First-principles data

Crystal; Method; Intra-adsorbate Si–I bond length [Å]
SiI2CH2CHCH2 on Si-terminated CoSi2(111); rev-vdW-DF2; 2.55
adsorbed SiIOC(CH3)(CHC(CH3)(O)) on NiSi(111) with Ni/Si termination; rev-vdW-DF2; 2.49